Calculated properties

formula  space group  case  method  remark  result
diamond cubic silicon  Fd-3m, #227  selenium-indium pair (SeSi–InSi), charge 0, spin 1/2, about C3v symmetry, nucleus: Si with 4 Si at 2.35 to 2.36 Å, 5.82 Å from the atom with the most spin, mean of 6 alike  r2SCAN on HSE06 geometries  probably depends on the cell's size  ∫(ρ↑ − ρ↓) dV over the atom's Voronoi cell 0.009 electrons
the reaction N2H4* → 2 NH2* on Ir(111) precovered with 1.9 acac per nm²  -  1.61 nm² cell, acac: acetylacetonate  r2SCAN+rVV10//rev-vdW-DF2  not checked against measurements  ΔE_rxn (species adsorbed separately) -1.07 eV
antiferrodistortive STO  -  technetium substituting for titanium (TcTi), charge -1, spin 1, about C2h symmetry, nucleus: O with 1 Ti at 1.93 Å, 1 Tc at 1.98 Å and 2 Sr at 2.68 to 2.69 Å, 1.98 Å from the atom with the most spin, mean of 2 alike  PBEsol on HSE06 geometries  some of the distortion may be the host's own  a_iso(¹⁷O) 1.50 MHz; uniaxial hyperfine constant b of the oxygen-17 nucleus (A∥ = a + 2b) 3.42 MHz; ¹⁷O quadrupole coupling constant -1.91 MHz; ∫(ρ↑ − ρ↓) dV over the atom's Voronoi cell 0.106 electrons
lateral Ru diffusion within the coincidence-lattice interface of Rh(111) on N-terminated TiN(111)  -  commensurate 16:13 interface supercell, rotated 13.9°, TiN strained -0.4%/-0.4%  DFT-r2SCAN  this method missed its lab check; an idealized interface  activation energy for diffusion along [-101] (including any defect formation energy) 2.39 eV; activation energy for diffusion along [1-21] (including any defect formation energy) 2.39 eV
molybdenum mononitride  Pnma, #62  bismuth diffusing by the vacancy mechanism, on the Mo site, paired with a V_Mo, axes b < c < a  PBEsol on r2SCAN geometries  not checked against measurements; the perfect host can distort, which makes this less sure; a structure wasn't relaxed in its final electronic state; activation energies built on it missed their lab check  Em along [010] 3.38 eV; upper bound on the migration barrier for three-dimensional diffusion 3.86 eV; peak energy of the highest impurity–vacancy exchange step, measured from the most strongly bound impurity–vacancy pair 0.47 eV
amorphous InGaO_x (In/Ga = 1/2)  -  O atom (bonded to 1 In and 3 Ga; 2.69 Å from the defect) at an O vacancy holding one H (charge +1; as H on metal; the missing O was bonded to 3 Ga; nearest metals Ga at 1.9 Å, Ga at 2.3 Å, Ga at 2.7 Å, Ga at 2.9 Å and Ga at 2.9 Å)  DFT-r2SCAN  not checked against measurements; a learned potential made the glass; without the cell's charged background, about 0.2 eV higher per unit of positive charge; with the core hole its sign may differ  O 1s XPS binding energy shift (initial-state approximation) referenced to the mean of all O sites in the defect-free film 0.66 eV; O 1s BE shift (initial state only, same atom, defective minus pristine) -0.09 eV
short-circuited Mo(110)/Hf0.5Zr0.5O2(001)/Mo(110) capacitor with a polar Pca2_1 film  -  8 cation planes thick, ordered alloy, bcc Mo strained to fit the film, single domain, polarization counted from cubic fluorite, with Sn in place of all the outermost cations at its top interface, polarized away from the top interface  r2SCAN+rVV10  the same calculation in HSE06 missed its lab check; an interface reacted  electron Schottky barrier height with polarization pointing away from the interface 2.38 eV; electron barrier height for polarization directed toward the interface 1.50 eV; hole injection barrier at the electrode from which the polarization points away 2.21 eV; hole barrier height for polarization directed toward the interface 3.10 eV
thermal ALD of Ni on Ni(111) from Ni(tmeda)Cl2, then SiH4  -  doses: 10 Pa for 2 s then 100 Pa for 10 s, with 5 s purges, tmeda: tetramethylethylenediamine  a mean-field microkinetic model on optB88-vdW//rev-vdW-DF2 (worse than guessing on published processes)  this model missed its lab check; the model has no sink for the precursor's carbon, so any that stays limits growth; some by-products' volatility is assumed; self-limited growth, with solid C favoured  net Ni growth per cycle at 300 °C 18 atoms/nm²; net Ni growth per cycle at 400 °C 16 atoms/nm²
copper  Fm-3m, #225  bismuth as a solute on the (111) face, close-packed, square-faceted A steps separated by 12.4 Å terraces on unreconstructed vicinal (557), one Bi for every 7.6 Å of step  RPBE on rescaled PBEsol geometries  the same calculation in r2SCAN+rVV10 missed its lab check  E_terrace − E_step (total energies at the most stable site of each kind, positive if the step is preferred) 0.41 eV; ΔE_step per unit step length (Bi, terrace → step) -52 meV/Å; log₁₀(θ_step/θ_terrace) for the most favorable step and terrace sites in the dilute Boltzmann limit at 25 °C 6.9; log₁₀(θ_step/θ_terrace) for the most favorable step and terrace sites in the dilute Boltzmann limit at 200 °C 4.3; log₁₀(θ_step/θ_terrace) for the most favorable step and terrace sites in the dilute Boltzmann limit at 400 °C 3.1
rutile SnO2  P42/mnm  S on O's site, charge +1, spin 1/2, about C2v symmetry, nucleus: Sn with 6 O at 2.06 to 2.10 Å, 3.75 Å from the atom with the most spin, mean of 2 alike  r2SCAN on HSE06 geometries  this charge is never the stable one; the isotropic part lacks core polarization  ¹¹⁹Sn isotropic hyperfine parameter 22.4 MHz; A_dip(¹¹⁹Sn) (A∥ = A_iso + 2A_dip) -0.29 MHz
amorphous GaZnO_x (Ga/Zn = 1/1)  -  O atom (bonded to 1 Ga and 3 Zn at 1.92 to 2.18 Å), quenched structure 4, no defects  HSE06 on r2SCAN geometries  such values missed their lab check; a learned potential made the glass  ¹⁷O quadrupolar coupling constant C_Q -2.57 MHz
lone Nb adatom on stepped Ru(0001) at the B step (triangular microfacet)  -  -  transition-state theory on r2SCAN+rVV10 with PBEsol's prefactor  this method missed its lab check on barriers; the slab's magnetism may be an artefact  k_edge per path for hopping along the step foot (T = 25 °C) 840 s⁻¹; k_edge per path for hopping along the step foot (T = 100 °C) 65000 s⁻¹; k_edge per path for hopping along the step foot (T = 250 °C) 9.3e+06 s⁻¹; k_edge per path for hopping along the step foot (T = 400 °C) 1.5e+08 s⁻¹
O* on Rh(211) with 2.8 pre-adsorbed CH2CHCH2* per nm²  -  slab cell with a surface area of 1.07 nm²  RPBE//rev-vdW-DF2  the same calculation in rev-vdW-DF2 missed its lab check on clean surfaces; the layer rearranges into a higher form than its reference, and a lower one may exist  reaction energy of formation from gaseous H2O and gaseous H2 1.00 eV; adsorption energy difference from the bare surface (positive if weaker) 0.62 eV
alpha-gallium nitride  -  magnesium-magnesium pair (MgGa–MgGa), -1 charge state, S = 1/2, symmetry close to Cs  DFT-HSE06  -  total net spin on gallium atoms -0.02 electrons; total net spin on magnesium atoms 0.03 electrons; total net spin on nitrogen atoms 0.99 electrons
zincblende indium arsenide  -  vanadium substituting for indium, neutral defect with 2 unpaired electrons  r2SCAN + T-matrix and Boltzmann transport  this method missed its lab check; leaves out scattering by the defect's spin or reorientation; the host's gap nearly or wholly closes in this functional  κph (T = 300 K, n_def = 1 × 10¹⁷ cm⁻³) 24.2 W/m-K; lattice thermal conductivity κL (300 K, 1e18 defects/cm³) 24.1 W/m-K; phonon contribution to the thermal conductivity at 300 K with 1 × 10¹⁹ defects per cm³ 23.2 W/m-K; κL at 300 K with 1 × 10²⁰ defects/cm³ 18.1 W/m-K; κL at 300 K with 1 × 10²¹ defects/cm³ 8.91 W/m-K
initially bare monoclinic HfO2(-111), after adding 10.7 HCl per nm²  -  one impact of a neutral 25 eV Ar atom, incident along the normal, on a line that passes 1.65 Å from Cl 1.4 Å below the top and 0.67 Å from H 4.0 Å below the top, slab at 0 K  r2SCAN molecular dynamics  not checked against measurements; one trajectory, not a mean  angle between the outgoing direction of the reflected Ar and the surface normal 47 °; angle through which the reflected Ar projectile is deflected from its original direction 133 °; exit angle of the HfCl6OH4 (stretched, or already in pieces) ejected from the front (from the normal) 30 degrees